DFT results

DFT-HSE06 predicts that a pair made of a S-on-N substitution and a Li-on-Al substitution (S_{N}–Li_{Al}) in wurtzite aluminum nitride (charge +1, spin 1, about Cs symmetry, nucleus: Al with 4 N at 1.87 to 1.89 Å, 1.89 Å from the atom with the most spin, mean of 4 alike) (remark: the isotropic part lacks core polarization) has a ²⁷Al isotropic hyperfine coupling constant of -14.0 MHz and an axial part b of the aluminum-27 hyperfine interaction (A∥ = A_iso + 2b) of 0.43 MHz.